First-principles data

Task: estimate the HISS result for Ga<sub>4</sub>CO<sub>4</sub> in I-4.
Answer: calculated band gap 4.4 eV

Q: What does hybrid DFT (HSE06) give for CuZn2GaTe4 in I-42m (+0.8% biaxial strain in the (100) plane)?
A: The calculated band gap is 1.6 eV.

Task: estimate the BEEF-vdW result for Sr<sub>2</sub>CaPbTe<sub>4</sub> in P2/m.
Answer: calculated band gap 2.2 eV

Q: What does DFT (PBEsol) give for IrRhPt<sub>10</sub> in I4/mmm (at 4.5 gigapascals)?
A: The calculated band gap is 0.0 eV.

Task: estimate the DFT (LDA) result for Pb4CGe3 in P-4m2 (+1.5% biaxial strain in the (001) plane).
Answer: calculated band gap 0.0 eV

Q: What does DFT (r2SCAN) give for LaFe2C2 in I4/mmm (+4.5% biaxial strain in the (001) plane)?
A: The calculated band gap is 0.0 eV.

Q: What does DSH give for TeSe<sub>3</sub>O<sub>8</sub> in Ama2 (uniaxial [010] strain of -2%)?
A: The calculated band gap is 5.8 eV.

Task: estimate the HSE06+D3(BJ) result for In2Ga2TeS5 in Cm.
Answer: calculated band gap 1.9 eV